Relaxed structures from a DFT study of these cases:
- the reaction 2 C2H5S* → C4H10S* + S* at a full inhibitor layer of ethanethiol (bound by EtSH → C2H5S* + ½ H2; 5.0 per nm²) on bare TiN(100)
- the reaction C2H5S* → C2H4 + S* + H* at a full inhibitor layer of ethanethiol (bound by EtSH → C2H5S* + ½ H2; 5.0 per nm²) on bare TiN(100)

They can include metastable forms and reference structures, such as a clean host or a free molecule. Learned potentials proposed many of the starting structures, and made any amorphous part.

A slab (C16H41N80S9Ti80), relaxed in r2SCAN+rVV10 with the first 80 atoms held:
226
Lattice="13.3585 0 0 0 13.3585 0 0 0 27.5" pbc="T T F"
N 0 0 6
N 6.679 0 6
Ti 4.676 0.668 6
Ti 11.355 0.668 6
N 2.672 1.336 6
N 9.351 1.336 6
Ti 0.668 2.004 6
Ti 7.347 2.004 6
N 5.343 2.672 6
N 12.023 2.672 6
Ti 3.34 3.34 6
Ti 10.019 3.34 6
N 1.336 4.008 6
N 8.015 4.008 6
Ti 6.011 4.676 6
Ti 12.691 4.676 6
N 4.008 5.343 6
N 10.687 5.343 6
Ti 2.004 6.011 6
Ti 8.683 6.011 6
N 0 6.679 6
N 6.679 6.679 6
Ti 4.676 7.347 6
Ti 11.355 7.347 6
N 2.672 8.015 6
N 9.351 8.015 6
Ti 0.668 8.683 6
Ti 7.347 8.683 6
N 5.343 9.351 6
N 12.023 9.351 6
Ti 3.34 10.019 6
Ti 10.019 10.019 6
N 1.336 10.687 6
N 8.015 10.687 6
Ti 6.011 11.355 6
Ti 12.691 11.355 6
N 4.008 12.023 6
N 10.687 12.023 6
Ti 2.004 12.691 6
Ti 8.683 12.691 6
Ti 0 0 8.112
Ti 6.679 0 8.112
N 4.676 0.668 8.112
N 11.355 0.668 8.112
Ti 2.672 1.336 8.112
Ti 9.351 1.336 8.112
N 0.668 2.004 8.112
N 7.347 2.004 8.112
Ti 5.343 2.672 8.112
Ti 12.023 2.672 8.112
N 3.34 3.34 8.112
N 10.019 3.34 8.112
Ti 1.336 4.008 8.112
Ti 8.015 4.008 8.112
N 6.011 4.676 8.112
N 12.691 4.676 8.112
Ti 4.008 5.343 8.112
Ti 10.687 5.343 8.112
N 2.004 6.011 8.112
N 8.683 6.011 8.112
Ti 0 6.679 8.112
Ti 6.679 6.679 8.112
N 4.676 7.347 8.112
N 11.355 7.347 8.112
Ti 2.672 8.015 8.112
Ti 9.351 8.015 8.112
N 0.668 8.683 8.112
N 7.347 8.683 8.112
Ti 5.343 9.351 8.112
Ti 12.023 9.351 8.112
N 3.34 10.019 8.112
N 10.019 10.019 8.112
Ti 1.336 10.687 8.112
Ti 8.015 10.687 8.112
N 6.011 11.355 8.112
N 12.691 11.355 8.112
Ti 4.008 12.023 8.112
Ti 10.687 12.023 8.112
N 2.004 12.691 8.112
N 8.683 12.691 8.112
N 0.004 0.009 10.22
Ti 11.319 0.635 10.204
Ti 4.682 0.68 10.227
N 2.675 1.336 10.23
Ti 7.349 2.001 10.243
Ti 0.684 2.051 10.196
N 12.023 2.671 10.241
Ti 3.359 3.33 10.219
Ti 10.034 3.372 10.232
N 1.337 4.007 10.247
Ti 6.026 4.668 10.224
Ti 12.676 4.71 10.243
N 4.009 5.336 10.241
Ti 1.981 5.984 10.225
Ti 4.679 7.33 10.223
Ti 0.659 8.7 10.237
Ti 7.349 8.676 10.217
N 5.342 9.34 10.245
Ti 3.339 10.005 10.214
Ti 10.013 10.061 10.241
N 8.001 10.685 10.249
Ti 12.669 11.348 10.222
Ti 6.006 11.354 10.225
Ti 2.03 12.679 10.193
Ti 8.698 12.665 10.227
N 6.686 13.356 10.248
N 9.349 1.338 10.263
N 5.354 2.668 10.257
N 8.022 4.001 10.251
N 10.69 5.356 10.253
Ti 8.693 6 10.255
N 0.005 6.696 10.295
N 6.682 6.674 10.256
Ti 11.363 7.33 10.252
N 2.666 8.003 10.26
N 9.357 8.02 10.261
N 12.008 9.352 10.271
N 1.34 10.694 10.265
N 4.013 12.019 10.255
N 10.686 12.026 10.27
Ti 13.354 0 12.181
Ti 2.682 1.338 12.232
Ti 12.049 2.676 12.232
Ti 3.992 5.319 12.239
Ti 9.259 8.017 12.244
N 1.986 12.743 12.241
Ti 6.652 0.009 12.261
N 11.411 0.668 12.256
N 0.669 1.98 12.273
N 7.361 1.988 12.346
N 3.35 3.321 12.319
N 10.028 3.312 12.348
Ti 8.018 4.001 12.268
N 6.023 4.677 12.299
N 12.716 4.676 12.323
N 2.032 5.939 12.284
N 4.64 7.326 12.334
N 7.351 8.689 12.297
N 0.632 8.772 12.274
Ti 5.345 9.321 12.258
N 3.359 9.956 12.272
N 9.953 10.041 12.274
N 5.967 11.358 12.303
N 12.728 11.427 12.309
N 8.67 12.669 12.291
N 4.672 0.656 12.351
Ti 9.379 1.303 12.362
N 8.67 6.012 12.358
Ti 0.136 6.653 12.371
Ti 2.666 8.023 12.378
Ti 12.065 9.519 12.366
Ti 1.427 10.716 12.35
Ti 3.994 12.012 12.37
Ti 5.359 2.671 12.491
Ti 1.33 3.958 12.49
Ti 6.628 6.673 12.482
N 11.352 7.383 12.491
Ti 7.976 10.709 12.473
Ti 10.651 12.063 12.733
Ti 10.686 5.244 12.772
H 11.368 7.325 13.529
H 7.284 4.394 14.535
S 1.483 7.726 14.549
H 7.339 13.269 14.517
S 9.933 0.353 14.647
H 2.942 1.985 14.567
H 11.541 2.178 14.589
S 11.283 10.354 14.587
S 2.875 11.638 14.573
H 1.332 1.199 14.664
H 5.782 12.38 14.664
S 1.152 3.592 14.829
S 6.347 7.113 14.798
H 8.441 8.283 14.76
S 7.681 10.895 14.832
H 7.875 2.721 14.87
S 5.466 2.853 14.857
S 10.827 5.231 14.905
H 3.755 9.426 14.864
H 13.193 11.755 15.008
C 1.971 1.984 15.091
H 2.749 5.747 15.091
C 6.798 12.474 15.065
C 7.153 3.492 15.161
H 8.664 6.573 15.194
H 12.239 0.694 15.276
C 11.351 1.334 15.266
C 8.045 7.454 15.374
C 3.789 10.337 15.472
H 4.836 10.638 15.548
C 2.519 6.674 15.624
C 12.687 10.968 15.576
H 0.041 10.146 15.676
H 3.456 7.213 15.784
C 6.741 12.887 16.525
H 6.184 0.464 16.618
C 2.229 1.699 16.559
C 11.069 1.905 16.643
H 10.178 2.533 16.619
C 7.359 3.902 16.608
H 2.696 0.717 16.664
H 8.363 4.318 16.73
H 0.871 5.867 16.767
C 8.085 7.857 16.835
H 2.164 9.74 16.764
C 3.198 10.077 16.845
H 11.444 12.231 16.818
H 6.63 4.661 16.895
C 1.823 6.369 16.938
C 12.222 11.474 16.93
H 7.748 13.03 16.919
H 2.896 2.451 16.981
H 11.909 2.531 16.955
H 7.481 8.747 17.01
H 1.293 1.707 17.121
H 9.116 8.076 17.124
H 6.242 12.119 17.119
H 7.252 3.043 17.272
H 10.92 1.113 17.378
H 3.773 9.299 17.355
H 2.451 5.71 17.544
H 7.714 7.048 17.466
H 1.637 7.284 17.504
H 11.808 10.66 17.526
H 3.221 10.978 17.46
H 13.062 11.91 17.478
